First-principles data

Ti6N in P-31m, interstitial C
functional: r2SCAN
binding energy of one added C atom: 1.85 eV
volume that one added C atom takes up: 5.7 Å³
change of the cell's net moment with one C atom added: 0.00 μB

Hf5Si3 in No. 193, C at an interstitial site
functional: r2SCAN
binding energy of one added C atom: 2.11 eV
volume that one added C atom takes up: -0.3 Å³
change of the cell's net moment with one C atom added: 0.00 μB

TaRu7 in P-6m2, interstitial C
functional: r2SCAN
binding energy of one added C atom: -0.47 eV
volume that one added C atom takes up: 7.3 Å³
change of the cell's net moment with one C atom added: 0.00 μB

V2Hf2C3 in No. 12, interstitial C
functional: r2SCAN
binding energy of one added C atom: -0.22 eV
volume that one added C atom takes up: 2.1 Å³
change of the cell's net moment with one C atom added: 0.00 μB

Mg4Sr3Si4 in No. 71, C at an interstitial site
functional: r2SCAN
remark: with the framework broken
binding energy of one added C atom: -1.67 eV

VTe4 in No. 124, C at an interstitial site
functional: r2SCAN+rVV10
binding energy of one added C atom: -2.92 eV
volume that one added C atom takes up: 0.9 Å³
change of the cell's net moment with one C atom added: 1.03 μB

FeIr2 in Immm, interstitial C
functional: r2SCAN
binding energy of one added C atom: -1.75 eV
volume that one added C atom takes up: 8.3 Å³
change of the cell's net moment with one C atom added: 1.64 μB

NiBaGe in No. 62, C at an interstitial site
functional: r2SCAN
remark: with the framework broken
binding energy of one added C atom: -1.70 eV